Relaxed structures from a DFT study of interstitial Zn at the As core of the 30° Shockley partial in AlAs (F-43m)

They can include metastable forms and reference structures, such as a clean host or a free molecule. Learned potentials proposed many of the starting structures, and made any amorphous part.

The defect in the dipole's cell (Al288As288Zn, charge +3, net moment 1 μB), relaxed in r2SCAN:
577
Lattice="21.4726 -19.6914 0.9582 20.3661 19.6914 -0.876 0 0 16.0645" pbc="T T T"
As 12.512 9.409 -0.371
Al 14.847 10.222 -0.258
Al 28.769 10.258 -0.31
As 17.215 6.141 -0.199
As 24.186 6.141 -0.161
Al 19.537 6.954 -0.165
Al 26.486 6.973 -0.216
As 19.513 9.413 -0.188
As 26.466 9.423 -0.229
Al 21.833 10.23 -0.181
As 14.871 12.694 -0.243
As 21.84 12.69 -0.155
Al 17.207 13.504 -0.168
Al 24.157 13.511 -0.182
As 21.945 2.859 -0.074
Al 17.282 3.684 -0.126
Al 24.243 3.688 -0.095
As 17.265 15.971 -0.09
As 24.195 15.972 -0.112
Al 19.605 16.803 -0.061
As 12.848 -0.421 0.134
As 19.776 -0.415 0.061
As 26.762 -0.422 0.073
Al 15.157 0.418 0.059
Al 22.079 0.406 0.057
Al 19.906 -2.869 0.175
Al 12.977 -2.888 0.275
Al 26.91 -2.882 0.253
As 29.337 -6.968 0.394
As 31.683 -3.623 0.391
Zn 9.689 -0.672 0.403
Al 10.706 -6.197 0.461
Al 31.664 -6.127 0.486
As 10.681 -3.736 0.461
As 8.393 -6.989 0.592
Al 6.14 -2.889 0.709
Al 34.045 -2.905 0.769
As 6.285 -0.415 0.835
Al 3.991 0.428 0.923
As 41.238 -0.423 1.044
As 34.305 -0.427 1.067
Al 38.949 0.423 1.09
As 4.243 2.878 1.191
Al 6.596 3.684 1.26
Al 34.601 3.796 1.425
As 6.654 6.144 1.366
As 34.597 6.224 1.488
Al 32.253 0.671 1.558
As 32.277 3.047 1.65
Al 9.001 6.919 1.555
Al 11.344 10.242 1.615
As 11.427 2.817 1.683
As 13.704 6.133 1.717
Al 29.95 7.019 1.668
As 29.942 9.459 1.678
Al 13.76 3.673 1.798
Al 27.686 3.719 1.848
As 27.659 6.165 1.787
Al 16.035 6.951 1.794
Al 23.017 6.956 1.845
As 16.019 9.414 1.763
As 22.99 9.41 1.825
Al 18.348 10.227 1.816
Al 25.301 10.228 1.788
As 18.363 12.691 1.841
As 25.295 12.681 1.816
As 18.46 2.862 1.902
As 25.412 2.86 1.92
Al 20.772 3.681 1.92
As 20.706 6.136 1.852
Al 20.689 13.51 1.861
As 20.742 15.973 1.936
Al 23.067 16.81 1.92
Al 21.083 -15.981 2.15
As 16.302 -0.414 2.088
As 23.275 -0.422 2.069
As 30.196 -0.412 2.093
Al 18.608 0.41 2.055
Al 25.569 0.41 2.058
As 18.756 -16.812 2.178
As 21.145 -13.523 2.235
Al 23.472 -12.704 2.249
As 21.088 -3.689 2.189
Al 16.432 -2.869 2.205
Al 23.402 -2.878 2.201
Al 11.782 0.433 2.21
Al 16.549 -12.668 2.288
As 16.538 -10.222 2.32
As 23.494 -10.243 2.281
Al 18.855 -9.411 2.279
Al 25.822 -9.437 2.329
As 18.829 -6.958 2.265
As 25.818 -6.97 2.306
Al 14.18 -6.152 2.337
Al 21.145 -6.146 2.254
As 14.127 -3.695 2.287
As 28.114 -3.689 2.296
Al 11.889 -9.421 2.44
Al 28.145 -6.164 2.38
Al 30.444 -2.887 2.352
As 30.494 -10.291 2.474
As 11.869 -6.97 2.463
As 32.834 -6.962 2.524
Al 7.236 -6.201 2.624
Al 9.558 -3.014 2.565
Al 35.177 -6.18 2.714
As 7.243 -3.753 2.693
As 9.613 -0.577 2.736
As 35.225 -3.702 2.786
Al 37.584 -2.896 2.879
As 2.856 -0.416 2.934
Al 7.414 0.448 2.892
Al 0.557 0.42 2.99
As 37.757 -0.427 3.073
Al 35.502 0.472 3.111
As 7.782 2.862 3.28
As 35.676 2.908 3.411
Al 33.441 7.017 3.518
Al 10.167 3.589 3.619
As 10.174 6.072 3.598
As 12.51 9.408 3.647
Al 31.08 3.81 3.682
As 31.12 6.233 3.663
Al 12.506 6.928 3.702
Al 28.775 10.244 3.704
As 14.957 2.852 3.84
As 17.213 6.137 3.817
Al 26.488 6.972 3.8
As 19.512 9.411 3.827
As 26.467 9.42 3.786
Al 14.844 10.223 3.76
Al 21.831 10.229 3.836
As 14.865 12.697 3.775
Al 17.202 13.504 3.848
Al 24.155 13.51 3.838
As 21.949 2.858 3.938
As 28.844 2.896 3.864
Al 17.28 3.68 3.892
Al 24.245 3.687 3.92
As 24.188 6.139 3.853
Al 19.535 6.952 3.852
As 21.839 12.689 3.862
As 17.253 15.971 3.926
As 24.196 15.972 3.91
Al 19.592 16.803 3.953
As 22.22 -16.812 4.15
As 19.804 -0.417 4.061
As 26.733 -0.429 4.095
Al 15.169 0.408 4.109
Al 22.101 0.405 4.059
Al 28.99 0.462 4.07
Al 17.636 -15.965 4.203
Al 24.556 -15.986 4.165
As 17.611 -3.693 4.208
As 24.586 -3.697 4.229
Al 19.917 -2.872 4.185
As 12.877 -0.44 4.24
As 17.676 -13.512 4.283
As 24.625 -13.527 4.257
Al 19.998 -12.693 4.25
Al 26.961 -12.719 4.327
As 26.991 -10.252 4.35
As 20.007 -10.237 4.283
Al 15.379 -9.418 4.338
Al 22.33 -9.424 4.286
As 15.355 -6.969 4.327
As 22.313 -6.964 4.269
Al 24.636 -6.16 4.3
Al 17.666 -6.148 4.272
Al 12.987 -2.899 4.315
Al 26.904 -2.888 4.274
As 13.066 -10.24 4.417
As 29.335 -6.968 4.412
As 31.683 -3.631 4.422
Al 29.326 -9.451 4.458
Al 10.717 -6.206 4.511
Al 31.663 -6.134 4.506
As 8.401 -7.002 4.611
As 10.706 -3.756 4.564
Al 6.146 -2.895 4.738
Al 34.043 -2.903 4.792
As 6.31 -0.428 4.893
Al 4.014 0.424 4.966
As 34.289 -0.42 5.085
As 41.2 -0.421 5.051
Al 38.913 0.426 5.107
As 4.243 2.878 5.213
Al 6.593 3.689 5.286
As 6.652 6.148 5.386
Al 34.598 3.793 5.455
As 34.594 6.222 5.51
Al 32.245 0.67 5.643
Al 8.998 6.924 5.571
Al 11.343 10.243 5.633
As 11.395 2.773 5.7
As 32.272 3.047 5.68
As 13.693 6.11 5.733
Al 29.946 7.012 5.691
As 29.943 9.448 5.694
Al 13.741 3.642 5.812
As 27.654 6.161 5.804
Al 16.026 6.938 5.809
As 16.014 9.404 5.776
As 22.989 9.407 5.84
Al 18.343 10.22 5.831
Al 25.3 10.222 5.804
As 25.292 12.673 5.832
As 18.472 2.863 5.915
As 25.405 2.858 5.937
Al 20.781 3.683 5.934
Al 27.678 3.717 5.873
As 20.709 6.137 5.866
Al 23.02 6.954 5.859
As 18.359 12.684 5.853
Al 20.683 13.505 5.875
As 20.729 15.967 5.947
Al 23.048 16.807 5.931
As 16.383 -0.427 6.085
As 23.261 -0.425 6.089
As 30.181 -0.42 6.116
Al 18.662 0.412 6.062
Al 25.55 0.408 6.083
As 18.745 -16.811 6.198
Al 21.074 -15.978 6.167
As 21.087 -3.692 6.206
Al 16.464 -2.882 6.218
Al 23.399 -2.88 6.218
As 21.139 -13.521 6.251
Al 16.547 -12.671 6.307
Al 23.467 -12.702 6.265
As 16.536 -10.225 6.338
As 23.49 -10.242 6.297
Al 18.854 -9.413 6.296
Al 25.819 -9.437 6.349
As 18.828 -6.96 6.283
As 25.814 -6.971 6.324
Al 14.202 -6.179 6.349
Al 21.144 -6.148 6.271
As 14.172 -3.727 6.293
As 28.108 -3.692 6.317
Al 11.669 0.372 6.26
Al 11.905 -9.475 6.448
Al 28.141 -6.166 6.399
Al 30.437 -2.89 6.381
As 30.492 -10.287 6.49
As 11.909 -7.046 6.457
As 32.833 -6.962 6.544
Al 7.236 -6.218 6.639
Al 9.545 -3.028 6.635
Al 35.172 -6.172 6.733
As 7.232 -3.773 6.721
As 35.215 -3.69 6.815
Al 37.575 -2.891 6.897
As 2.81 -0.418 6.929
Al 0.529 0.426 6.985
Al 7.354 0.433 6.977
As 37.721 -0.421 7.096
As 9.538 -0.617 7.246
Al 35.454 0.473 7.178
As 7.774 2.854 7.303
As 35.663 2.911 7.444
Al 33.439 7.01 7.549
Al 10.165 3.595 7.633
As 10.171 6.076 7.611
Al 31.08 3.8 7.721
As 31.117 6.228 7.685
Al 12.505 6.927 7.714
As 12.51 9.406 7.661
Al 28.769 10.236 7.717
As 14.973 2.853 7.847
As 17.217 6.14 7.83
Al 26.485 6.965 7.82
As 19.511 9.41 7.843
As 26.464 9.412 7.802
Al 14.844 10.22 7.772
As 14.867 12.692 7.785
As 28.839 2.893 7.882
Al 17.29 3.685 7.901
Al 24.245 3.685 7.941
As 24.185 6.137 7.87
Al 19.539 6.953 7.866
Al 21.83 10.225 7.851
As 21.831 12.683 7.877
Al 17.202 13.501 7.861
Al 24.145 13.501 7.851
As 17.256 15.967 7.935
As 24.165 15.959 7.921
As 21.949 2.857 7.957
Al 19.59 16.802 7.966
As 13.006 -0.471 8.145
As 19.803 -0.417 8.094
As 26.72 -0.428 8.109
Al 15.253 0.413 8.074
Al 22.097 0.405 8.086
Al 28.982 0.46 8.087
As 22.215 -16.809 8.164
Al 17.624 -15.966 8.224
Al 24.55 -15.98 8.181
As 17.618 -3.696 8.234
As 24.581 -3.698 8.248
Al 19.922 -2.872 8.207
As 17.671 -13.512 8.303
As 24.622 -13.522 8.272
Al 19.994 -12.693 8.268
Al 26.96 -12.722 8.349
As 20.004 -10.237 8.301
Al 22.327 -9.424 8.303
As 22.31 -6.965 8.287
Al 17.669 -6.15 8.295
Al 24.632 -6.159 8.318
Al 13.028 -2.932 8.306
Al 26.897 -2.885 8.294
As 26.991 -10.255 8.369
As 13.067 -10.248 8.449
Al 15.379 -9.423 8.36
As 15.36 -6.975 8.354
As 29.335 -6.967 8.43
As 31.684 -3.625 8.444
Al 29.325 -9.449 8.476
Al 10.75 -6.319 8.489
Al 31.662 -6.126 8.524
As 10.791 -3.91 8.496
As 8.405 -7.017 8.622
Al 6.103 -2.903 8.742
Al 34.041 -2.863 8.825
As 6.134 -0.433 8.892
Al 3.894 0.445 8.978
As 34.224 -0.388 9.15
As 41.21 -0.422 9.059
Al 38.93 0.424 9.108
As 4.229 2.885 9.231
Al 6.597 3.673 9.309
As 6.651 6.136 9.409
Al 34.574 3.789 9.491
As 34.594 6.22 9.54
Al 8.997 6.92 9.587
Al 11.343 10.241 9.647
As 11.445 2.812 9.69
As 32.256 3.05 9.708
As 13.708 6.132 9.744
Al 29.94 7.026 9.704
As 29.941 9.459 9.71
As 9.595 -0.623 9.796
Al 13.77 3.672 9.818
As 27.655 6.158 9.823
Al 16.038 6.95 9.823
As 16.019 9.413 9.792
Al 18.346 10.225 9.847
Al 25.302 10.227 9.818
As 25.298 12.679 9.842
As 18.469 2.863 9.932
Al 27.689 3.711 9.901
As 20.709 6.137 9.883
Al 23.02 6.955 9.877
As 22.991 9.409 9.856
As 18.358 12.687 9.87
Al 20.681 13.506 9.891
Al 23.039 16.803 9.947
As 25.409 2.86 9.957
Al 20.778 3.682 9.952
As 20.721 15.966 9.965
As 16.357 -0.42 10.117
As 23.257 -0.424 10.113
As 30.124 -0.429 10.114
Al 11.796 0.395 10.062
Al 18.646 0.413 10.092
Al 25.546 0.409 10.101
Al 32.262 0.68 10.145
As 18.748 -16.812 10.21
Al 21.071 -15.976 10.181
As 21.086 -3.691 10.229
Al 16.463 -2.875 10.238
Al 23.397 -2.879 10.239
As 21.138 -13.52 10.267
Al 16.543 -12.67 10.329
Al 23.465 -12.701 10.282
As 23.488 -10.242 10.314
Al 18.853 -9.413 10.316
As 18.828 -6.96 10.306
As 25.81 -6.973 10.341
Al 21.144 -6.148 10.291
As 14.171 -3.721 10.32
As 28.099 -3.697 10.334
As 16.537 -10.224 10.362
Al 25.817 -9.437 10.365
Al 14.2 -6.174 10.37
Al 28.137 -6.167 10.415
Al 9.573 -3.031 10.415
Al 30.422 -2.877 10.392
As 30.492 -10.29 10.506
Al 11.905 -9.469 10.481
As 11.908 -7.039 10.497
As 32.836 -6.964 10.557
Al 7.242 -6.203 10.642
Al 35.179 -6.181 10.743
As 7.255 -3.754 10.702
As 35.235 -3.707 10.814
Al 7.478 0.395 10.788
Al 37.592 -2.898 10.911
As 2.771 -0.424 10.962
Al 0.501 0.428 11.018
As 37.8 -0.436 11.105
Al 35.537 0.419 11.146
As 7.823 2.807 11.301
As 35.681 2.876 11.446
Al 10.195 3.587 11.631
As 10.181 6.07 11.621
Al 33.436 7.027 11.568
Al 31.099 3.86 11.726
As 31.106 6.276 11.703
Al 12.512 6.93 11.728
As 12.512 9.408 11.677
Al 28.772 10.251 11.733
As 17.216 6.139 11.847
Al 26.488 6.973 11.834
As 26.467 9.422 11.818
Al 14.847 10.222 11.789
As 14.868 12.692 11.803
As 14.962 2.86 11.863
As 28.867 2.883 11.899
Al 17.285 3.682 11.919
As 24.187 6.14 11.887
Al 19.538 6.953 11.883
As 19.513 9.412 11.859
Al 21.832 10.229 11.866
As 21.837 12.688 11.891
Al 17.204 13.501 11.881
Al 24.153 13.509 11.861
As 24.19 15.969 11.927
As 21.947 2.859 11.975
Al 24.244 3.687 11.957
As 17.258 15.966 11.96
Al 19.593 16.801 11.99
As 12.862 -0.442 12.134
As 19.796 -0.415 12.118
As 26.697 -0.429 12.135
Al 15.157 0.412 12.082
Al 22.094 0.407 12.109
Al 28.962 0.426 12.107
As 22.209 -16.808 12.18
Al 17.625 -15.971 12.237
Al 24.546 -15.978 12.198
Al 19.917 -2.87 12.228
As 17.675 -13.516 12.319
As 24.621 -13.521 12.29
Al 19.995 -12.694 12.286
As 20.006 -10.238 12.32
Al 22.327 -9.424 12.321
As 22.31 -6.966 12.306
Al 24.632 -6.16 12.335
Al 17.667 -6.144 12.315
As 17.611 -3.689 12.257
As 24.579 -3.7 12.267
Al 12.991 -2.898 12.305
Al 26.893 -2.884 12.31
Al 26.959 -12.72 12.363
As 26.992 -10.253 12.384
Al 15.38 -9.412 12.381
As 15.356 -6.963 12.378
As 29.338 -6.967 12.444
As 31.695 -3.622 12.445
As 13.068 -10.23 12.48
Al 29.327 -9.449 12.492
Al 10.719 -6.213 12.483
Al 31.666 -6.124 12.535
As 10.711 -3.764 12.45
As 8.401 -6.996 12.634
Al 6.135 -2.891 12.737
Al 34.065 -2.894 12.815
As 6.264 -0.42 12.806
Al 3.978 0.428 12.938
As 34.367 -0.439 13.139
As 41.212 -0.426 13.103
Al 38.934 0.422 13.146
Al 32.232 0.682 13.129
As 4.247 2.875 13.233
Al 6.613 3.66 13.298
As 6.659 6.127 13.411
Al 34.59 3.788 13.471
As 34.599 6.22 13.547
Al 9.003 6.914 13.598
As 11.435 2.825 13.717
As 32.284 3.031 13.684
Al 29.941 7.039 13.728
As 29.938 9.475 13.734
Al 11.344 10.241 13.663
Al 13.765 3.675 13.839
As 13.707 6.134 13.762
As 27.657 6.165 13.838
Al 16.038 6.951 13.84
As 16.021 9.414 13.809
Al 25.3 10.228 13.834
As 18.461 2.863 13.95
Al 27.691 3.716 13.89
As 20.707 6.136 13.9
Al 23.018 6.955 13.893
As 22.99 9.41 13.873
Al 18.349 10.226 13.864
As 18.365 12.689 13.888
As 25.292 12.679 13.859
Al 20.69 13.51 13.908
As 25.412 2.863 13.973
Al 20.773 3.681 13.969
As 20.742 15.971 13.981
Al 23.066 16.809 13.959
As 9.499 -0.582 14.14
As 16.304 -0.413 14.12
As 23.257 -0.423 14.137
As 30.259 -0.381 14.103
Al 11.728 0.415 14.119
Al 18.61 0.411 14.101
Al 25.547 0.411 14.126
As 18.751 -16.812 14.227
Al 21.074 -15.977 14.2
As 21.085 -3.69 14.248
As 21.142 -13.52 14.285
Al 16.547 -12.668 14.341
Al 23.467 -12.699 14.3
As 23.493 -10.24 14.331
Al 18.855 -9.411 14.332
As 18.828 -6.957 14.323
Al 21.144 -6.146 14.308
As 14.132 -3.693 14.328
As 28.12 -3.683 14.342
Al 16.436 -2.867 14.251
Al 23.397 -2.878 14.256
As 16.538 -10.221 14.378
Al 25.822 -9.433 14.38
As 25.819 -6.967 14.355
Al 28.147 -6.157 14.427
Al 14.183 -6.15 14.384
Al 30.442 -2.845 14.384
As 30.495 -10.294 14.521
Al 11.89 -9.42 14.49
As 11.874 -6.972 14.498
Al 9.534 -3.016 14.466
As 32.835 -6.963 14.572
Al 7.233 -6.204 14.661
As 7.231 -3.757 14.725
Al 35.179 -6.183 14.762
As 35.231 -3.707 14.835
Al 37.587 -2.894 14.932
Al 7.377 0.444 14.851
As 2.852 -0.417 14.958
Al 0.559 0.421 15.029
As 37.768 -0.428 15.137
Al 35.511 0.469 15.167
As 7.796 2.841 15.327
As 35.678 2.906 15.456
As 10.178 6.073 15.644
Al 33.438 7.033 15.568
Al 10.182 3.591 15.656
Al 31.097 3.801 15.701
As 31.123 6.231 15.708
Al 12.51 6.93 15.747
As 14.957 2.862 15.885
As 28.855 2.901 15.907
Al 29.032 0.466 16.071
As 22.224 -16.812 16.193
Al 24.56 -15.985 16.206
Al 17.634 -15.966 16.252
As 17.679 -13.513 16.333
As 24.628 -13.526 16.302
Al 19.999 -12.693 16.301
As 20.01 -10.236 16.334
Al 22.332 -9.422 16.336
As 22.317 -6.963 16.32
Al 24.639 -6.156 16.349
Al 17.658 -6.141 16.326
As 17.596 -3.685 16.267
As 24.591 -3.693 16.279
Al 26.965 -12.725 16.369
As 26.994 -10.256 16.395
Al 15.374 -9.407 16.391
As 15.344 -6.956 16.387
As 13.056 -10.216 16.481
Al 29.328 -9.452 16.505
